## polar orthorhombic (Pca21) Hf0.5Zr0.5O2 with Gd on 6.25% of the cation sites and compensating vacancies on 1.56% of the O sites, (111) film at -2% biaxial strain, one quasi-random Hf15Zr15Gd2O63 cell, uniform polarization reversal through the tetragonal structure
DFT-r2SCAN results
remark: the same calculation in r2SCAN+rVV10 missed its lab check; real films switch at far lower fields
intrinsic coercive field from the path's steepest slope (forward): 5.1 MV/cm
intrinsic coercive field from the path's steepest slope (backward): 6.3 MV/cm

## HfO<sub>2</sub>:Mg (Pca2₁, 3.12% cation-site substitution, 1.56% of O sites vacant for charge balance), (001) film at +1% biaxial strain, one quasi-random Hf31MgO63 cell, uniform polarization reversal through the tetragonal structure
DFT-r2SCAN results
remark: the same calculation in r2SCAN+rVV10 missed its lab check; the tetragonal structure is distorted; real films switch at far lower fields
intrinsic coercive field from the path's steepest slope (forward): 16.3 MV/cm
intrinsic coercive field from the path's steepest slope (backward): 13.3 MV/cm

## polar orthorhombic (Pca21) Hf0.5Zr0.5O2 with Y on 6.25% of the cation sites and Ta on 6.25% of the cation sites, stress-free, one quasi-random Hf14Zr14Y2Ta2O64 cell, uniform polarization reversal with oxygen crossing the cation planes, through Pbcm
DFT-r2SCAN results
remark: the same calculation in r2SCAN+rVV10 missed its lab check; real films switch at far lower fields
intrinsic coercive field from the path's steepest slope (forward): 16.9 MV/cm
intrinsic coercive field from the path's steepest slope (backward): 16.8 MV/cm

## polar orthorhombic (space group No. 29) HfO<sub>2</sub> co-substituted with La (12.5% of cation sites) and Ti (6.25% of cation sites) plus compensating O-site vacancies (3.12% of O sites), stress-free, one quasi-random Hf26La4Ti2O62 cell, uniform polarization reversal with the polar and spacer layers swapping roles
r2SCAN+rVV10 results
remark: this method missed its lab check; the polar phase is strongly distorted; probably an upper bound; real films switch at far lower fields
intrinsic coercive field from the path's steepest slope (forward): 9.5 MV/cm
intrinsic coercive field from the path's steepest slope (backward): 2.6 MV/cm

## orthorhombic Pca2₁ Hf<sub>0.5</sub>Zr<sub>0.5</sub>O<sub>2</sub>, (111) film at -2% biaxial strain, one quasi-random Hf16Zr16O64 cell, uniform polarization reversal with oxygen crossing the cation planes, through Pbcm
DFT (LDA) results
remark: the same calculation in r2SCAN+rVV10 missed its lab check; real films switch at far lower fields
intrinsic coercive field from the path's steepest slope (forward): 18.0 MV/cm
intrinsic coercive field from the path's steepest slope (backward): 17.5 MV/cm

## polar orthorhombic (Pca21) ZrO2 with Ce on 6.25% of the cation sites, with the dopants filling adjacent cation planes in turn, normal to the polar phase's c axis, stress-free, Zr30Ce2O64 cell, uniform polarization reversal through the tetragonal structure
DFT-r2SCAN results
remark: the same calculation in r2SCAN+rVV10 missed its lab check; real films switch at far lower fields
intrinsic coercive field from the path's steepest slope (forward): 8.0 MV/cm
intrinsic coercive field from the path's steepest slope (backward): 8.0 MV/cm

## HfO<sub>2</sub>:(La,Nb) in the polar Pca2₁ phase, on 12.5% and 12.5% of cation sites respectively, stress-free, one quasi-random Hf24La4Nb4O64 cell, uniform polarization reversal through the tetragonal structure
DFT (LDA) results
remark: the same calculation in r2SCAN+rVV10 missed its lab check; real films switch at far lower fields
intrinsic coercive field from the path's steepest slope (forward): 7.5 MV/cm
intrinsic coercive field from the path's steepest slope (backward): 9.6 MV/cm

## Hf<sub>0.5</sub>Zr<sub>0.5</sub>O<sub>2</sub>:Si (Pca2₁, Si on 6.25% of cation sites), (001) film at -3% biaxial strain, one quasi-random Hf15Zr15Si2O64 cell, uniform polarization reversal through the tetragonal structure
DFT-PBEsol results
remark: the same calculation in r2SCAN+rVV10 missed its lab check; real films switch at far lower fields
intrinsic coercive field from the path's steepest slope (forward): 20.6 MV/cm
intrinsic coercive field from the path's steepest slope (backward): 16.1 MV/cm

## polar orthorhombic (Pca21) ZrO2 with La on 3.12% of the cation sites and F on 1.56% of the anion sites, stress-free, one quasi-random Zr31LaO63F cell, uniform polarization reversal through the tetragonal structure
DFT (LDA) results
remark: the same calculation in r2SCAN+rVV10 missed its lab check; real films switch at far lower fields
intrinsic coercive field from the path's steepest slope (forward): 9.6 MV/cm
intrinsic coercive field from the path's steepest slope (backward): 9.9 MV/cm

## Hf<sub>0.5</sub>Zr<sub>0.5</sub>O<sub>2</sub>:La (Pca2₁, 6.25% cation-site substitution, 1.56% of O sites vacant for charge balance), (111) film at -2% biaxial strain, one quasi-random Hf15Zr15La2O63 cell, uniform polarization reversal with oxygen crossing the cation planes, through Pbcm
DFT-PBEsol results
remark: the same calculation in r2SCAN+rVV10 missed its lab check; real films switch at far lower fields
intrinsic coercive field from the path's steepest slope (forward): 14.9 MV/cm
intrinsic coercive field from the path's steepest slope (backward): 15.1 MV/cm

## polar orthorhombic (Pca21) Hf0.5Zr0.5O2 with Mg on 3.12% of the cation sites and compensating vacancies on 1.56% of the O sites, stress-free, one quasi-random Zr16Hf15MgO63 cell, uniform polarization reversal with oxygen crossing the cation planes, through Pbcm
r2SCAN+rVV10 results
remark: this method missed its lab check; real films switch at far lower fields
intrinsic coercive field from the path's steepest slope (forward): 15.5 MV/cm
intrinsic coercive field from the path's steepest slope (backward): 15.5 MV/cm

## lutetium-doped wurtzite AlN (16.7% of cation sites), (0001) film at -1% biaxial strain, one quasi-random Al40Lu8N48 cell, uniform polarization reversal through the layered hexagonal structure
DFT (LDA) results
remark: the same calculation in r2SCAN+rVV10 missed its lab check; real films switch at far lower fields
intrinsic coercive field from the path's steepest slope (forward): 35.0 MV/cm
intrinsic coercive field from the path's steepest slope (backward): 35.0 MV/cm

## polar Pca2₁ Hf<sub>0.5</sub>Zr<sub>0.5</sub>O<sub>2</sub> with cation-site Al and anion-site F fractions of 12.5% and 6.25% respectively, stress-free, one quasi-random Hf14Zr14Al4O60F4 cell, uniform polarization reversal with oxygen crossing the cation planes, through Pbcm
DFT-r2SCAN results
remark: the same calculation in r2SCAN+rVV10 missed its lab check; a more distorted form of the stress-free polar phase is lower; real films switch at far lower fields
intrinsic coercive field from the path's steepest slope (forward): 23.3 MV/cm
intrinsic coercive field from the path's steepest slope (backward): 16.6 MV/cm

## polar orthorhombic (Pca21) HfO2 with Ca on 3.12% of the cation sites and compensating vacancies on 1.56% of the O sites, (111) film at +2% biaxial strain, one quasi-random Hf31CaO63 cell, uniform polarization reversal with oxygen crossing the cation planes, through Pbcm
DFT (LDA) results
remark: the same calculation in r2SCAN+rVV10 missed its lab check; real films switch at far lower fields
intrinsic coercive field from the path's steepest slope (forward): 21.3 MV/cm
intrinsic coercive field from the path's steepest slope (backward): 19.2 MV/cm

## polar orthorhombic (space group No. 29) Hf<sub>0.5</sub>Zr<sub>0.5</sub>O<sub>2</sub> co-substituted with Al (3.12% of cation sites) and Ga (3.12% of cation sites) plus compensating O-site vacancies (1.56% of O sites), stress-free, one quasi-random Hf15Zr15AlGaO63 cell, uniform polarization reversal with the polar and spacer layers swapping roles
DFT-PBEsol results
remark: the same calculation in r2SCAN+rVV10 missed its lab check; real films switch at far lower fields
intrinsic coercive field from the path's steepest slope (forward): 8.5 MV/cm
intrinsic coercive field from the path's steepest slope (backward): 6.6 MV/cm

## wurtzite Al0.67Sc0.33N with Y on 8.33% of the cation sites, (0001) film at +2% biaxial strain, one quasi-random Al28Sc16Y4N48 cell, uniform polarization reversal through the layered hexagonal structure
DFT (LDA) results
remark: the same calculation in r2SCAN+rVV10 missed its lab check; real films switch at far lower fields
intrinsic coercive field from the path's steepest slope (forward): 10.0 MV/cm
intrinsic coercive field from the path's steepest slope (backward): 10.0 MV/cm